{"compound": "c-indium oxide", "system": "Tc_In defect, charge +1, spin 3/2, on the In site with 6 O at a mean 2.18 Å, about S6 symmetry, nucleus: Tc with 6 O at 2.04 Å, part of the defect and with the most spin", "method": "HSE06", "remark": "transition-metal guests' couplings missed their lab check; the orbital term is left out, and may be large", "⁹⁹Tc hyperfine A-tensor eigenvalue with the smallest absolute value [MHz]": -296, "intermediate-magnitude principal value of the ⁹⁹Tc hyperfine tensor [MHz]": -320, "⁹⁹Tc principal hyperfine coupling constant of largest magnitude [MHz]": -320, "⁹⁹Tc isotropic HFCC from core polarisation alone [MHz]": -79.9}
{"compound": "tetragonal germanium dioxide", "system": "Tc_Ge defect, charge 0, spin 3/2, about D2h symmetry, nucleus: Tc with 6 O at 1.97 to 1.98 Å, part of the defect and with the most spin", "method": "HSE06", "remark": "transition-metal guests' couplings missed their lab check; the orbital term is left out, and may be large", "⁹⁹Tc hyperfine A-tensor eigenvalue with the smallest absolute value [MHz]": -316, "intermediate-magnitude principal value of the ⁹⁹Tc hyperfine tensor [MHz]": -325, "⁹⁹Tc principal hyperfine coupling constant of largest magnitude [MHz]": -337, "⁹⁹Tc isotropic HFCC from core polarisation alone [MHz]": -78.5}
{"compound": "α-Al2O3", "space_group": "R-3c", "system": "Tc on Al's site, charge 0, spin 1, about C1 symmetry, nucleus: Tc with 6 O at 2.00 to 2.06 Å, part of the defect and with the most spin", "method": "HSE06", "remark": "transition-metal guests' couplings missed their lab check; the orbital term is left out, and may be large", "⁹⁹Tc hyperfine A-tensor eigenvalue with the smallest absolute value [MHz]": -202, "intermediate-magnitude principal value of the ⁹⁹Tc hyperfine tensor [MHz]": -409, "⁹⁹Tc principal hyperfine coupling constant of largest magnitude [MHz]": -437, "⁹⁹Tc isotropic HFCC from core polarisation alone [MHz]": -75.3}
{"compound": "rutile titanium dioxide", "system": "Tc_Ti defect, charge +1, spin 1, about C2 symmetry, nucleus: Tc with 6 O at 1.85 to 2.04 Å, part of the defect and with the most spin", "method": "HSE06", "remark": "transition-metal guests' couplings missed their lab check; the orbital term is left out, and may be large", "⁹⁹Tc hyperfine A-tensor eigenvalue with the smallest absolute value [MHz]": -200, "intermediate-magnitude principal value of the ⁹⁹Tc hyperfine tensor [MHz]": -392, "⁹⁹Tc principal hyperfine coupling constant of largest magnitude [MHz]": -401, "⁹⁹Tc isotropic HFCC from core polarisation alone [MHz]": -81.1}